Computed values

Calculations on thermal ALD of Ru on Ru(0001) from Ru(PhEt)(chd), then O2, then NH3 (doses: 10 Pa for 2 s then 100 Pa for 10 s then 100 Pa for 10 s, with 5 s purges, PhEt: ethylbenzene, chd: 1,3-cyclohexadiene) with a mean-field microkinetic model on RPBE//rev-vdW-DF2 (worse than guessing on published processes) (remark: this model missed its lab check; the model has no sink for the precursor's carbon, so any that stays limits growth; etching; that may be false, as this functional puts deposition too far uphill; etching may be this functional's error) yield a net Ru growth per cycle (400 °C) of -1.2 atoms/nm².